DFT results

ordered Sc0.5In0.5N (P4/mmm, #123), +3% uniaxial strain along [001] by SevenNet-0 (machine-learned potential) => energy relative to the unstrained cell 6.632 meV/atom, uniaxial stress, positive in tension 5.702 GPa
TiMo2N3 (P-3m1, #164), +6.75% shear strain between [0001] and [11-20] by PET-OMat-S (machine-learned potential) => energy relative to the unstrained cell 32.93 meV/atom, shear stress 15.59 GPa
spinel ZnIn2O4 (Fd-3m), +2% uniaxial strain along [110] by PET-OMAD-S (machine-learned potential) => energy relative to the unstrained cell 2.305 meV/atom, uniaxial stress, positive in tension 2.960 GPa
YAlO3 (R-3c, #167), -3.6% uniaxial strain along [0001] by PBEsol => energy relative to the unstrained cell 14.89 meV/atom, uniaxial stress, positive in tension -13.19 GPa
LiMnSeTe (Cm, #8), +3% uniaxial strain along [100] by PBEsol (remark: doubtful) => energy relative to the unstrained cell 2.620 meV/atom
SnSi2O6 (C222, #21), +3% uniaxial strain along [010] by PET-OMat-S (machine-learned potential) => energy relative to the unstrained cell 2.357 meV/atom, uniaxial stress, positive in tension 1.618 GPa
C15 ZrW2, +0.75% biaxial strain in the (001) plane by PET-MAD-S 1.6 (machine-learned potential) => energy relative to the unstrained cell 1.789 meV/atom, mean in-plane stress, positive in tension 2.075 GPa
Pd6AlBi (P4/mmm, #123), -1.5% uniaxial strain along [001] by PBEsol => energy relative to the unstrained cell 1.254 meV/atom, uniaxial stress, positive in tension -1.740 GPa
Al3NPSb (Cm), +1% uniaxial strain along [100] by PET-MAD-S 1.6 (machine-learned potential) => energy relative to the unstrained cell 0.919 meV/atom, uniaxial stress, positive in tension 1.585 GPa
Pd3Cd3Sb2 (Pm, #6), +3% biaxial strain in the (010) plane by PBE (remark: doubtful: it includes the strain energy of another functional's geometry) => energy relative to the unstrained cell -2.833 meV/atom
HfZrN2 (P4mm), -1% biaxial strain in the (001) plane by PBEsol (remark: doubtful) => energy relative to the unstrained cell 5.226 meV/atom
MgZn5O6 (R3), -2% biaxial strain in the (0001) plane by rigid-ion Morse (force field) => energy relative to the unstrained cell 5.603 meV/atom, mean in-plane stress, positive in tension -3.967 GPa
ordered PbS0.75Se0.25 (Pmmm, #47), -3.6% biaxial strain in the (001) plane by r2SCAN => energy relative to the unstrained cell 25.35 meV/atom, mean in-plane stress, positive in tension -4.312 GPa
CoZnOS (P3m1, #156), +2.4% biaxial strain in the (0001) plane by MACE-MPA-0 (machine-learned potential) => energy relative to the unstrained cell 5.053 meV/atom, mean in-plane stress, positive in tension 1.923 GPa
W3MoGeSi7 (Cm), +1.2% biaxial strain in the (001) plane by SevenNet-l3i5 (machine-learned potential) => energy relative to the unstrained cell 4.445 meV/atom, mean in-plane stress, positive in tension 4.175 GPa
rock-salt NaI, +1.6% biaxial strain in the (110) plane by PBEsol => energy relative to the unstrained cell 1.058 meV/atom, mean in-plane stress, positive in tension 0.475 GPa
Sn3GeSi2N8 (Pm), +2.4% biaxial strain in the (001) plane by MACE-MPA-0 (machine-learned potential) => energy relative to the unstrained cell 10.27 meV/atom, mean in-plane stress, positive in tension 4.874 GPa
AlTaO4 (I-4m2, #119), -3% biaxial strain in the (001) plane by PBE => energy relative to the unstrained cell 23.75 meV/atom, mean in-plane stress, positive in tension -10.65 GPa
HfSSe (P3m1, #156), -1% biaxial strain in the (0001) plane by MACE-MPA-0+D3(BJ) (machine-learned potential) => energy relative to the unstrained cell 2.205 meV/atom, mean in-plane stress, positive in tension -1.585 GPa
ordered Cd0.5Zn0.5O (P3m1, #156), +4.5% shear strain between [0001] and [1-100] by LDA (remark: doubtful: it includes the strain energy of another functional's geometry) => energy relative to the unstrained cell 2.314 meV/atom
2H-WSe2, +0.8% biaxial strain in the (0001) plane by GFN1-xTB (tight binding) => energy relative to the unstrained cell 1.516 meV/atom, mean in-plane stress, positive in tension 1.570 GPa
HfGe2TiO8 (C2/m), -2% biaxial strain in the (010) plane by r2SCAN (remark: doubtful) => energy relative to the unstrained cell 11.67 meV/atom
TaW3Mo3 (Cm, #8), +1% biaxial strain in the (001) plane by SevenNet-0 (machine-learned potential) => energy relative to the unstrained cell 2.356 meV/atom, mean in-plane stress, positive in tension 2.277 GPa
famatinite Cu3SbS4 (I-42m), +1.5% biaxial strain in the (001) plane by r2SCAN => energy relative to the unstrained cell 2.129 meV/atom, mean in-plane stress, positive in tension 1.213 GPa
TaGe2 (I4/mmm, #139), +3% uniaxial strain along [100], other dimensions held by PET-OMat-S (machine-learned potential) => energy relative to the unstrained cell 8.864 meV/atom, uniaxial stress, positive in tension 5.536 GPa
ordered Ge0.25Si0.75O2 (C2/m, #12), +1% biaxial strain in the (100) plane, other dimensions held by CHGNet 0.3.0 (machine-learned potential) => energy relative to the unstrained cell 3.240 meV/atom, mean in-plane stress, positive in tension 5.970 GPa
Zr3N2O3 (Cmc2_1, #36), +2% biaxial strain in the (100) plane, other dimensions held by MACE-MPA-0 (machine-learned potential) => energy relative to the unstrained cell 12.16 meV/atom, mean in-plane stress, positive in tension 6.243 GPa
InTe, sheet, -1% biaxial strain in its plane by PW91 => energy relative to the unstrained cell 1.949 meV/atom, mean in-plane stress, positive in tension -0.559 N/m
ordered NaCl0.8Br0.2 (R-3m, #166), -1.2% biaxial strain in the (11-20) plane by PET-OMat-S (machine-learned potential) => energy relative to the unstrained cell 0.957 meV/atom, mean in-plane stress, positive in tension -0.545 GPa
hexagonal WSi2, +0.8% biaxial strain in the (0001) plane by PBE => energy relative to the unstrained cell 2.063 meV/atom, mean in-plane stress, positive in tension 3.057 GPa
IrCo3GeSi3 (R3, #146), +1% uniaxial strain along [11-20] by PBEsol => energy relative to the unstrained cell 0.892 meV/atom, uniaxial stress, positive in tension 2.462 GPa
AgAl (P-6m2, #187), +2.4% biaxial strain in the (0001) plane, other dimensions held by EAM (force field) (remark: doubtful: it relaxed to a cell whose proportions differ from the given one's by over 8%) => energy relative to the unstrained cell 13.65 meV/atom, mean in-plane stress, positive in tension 4.780 GPa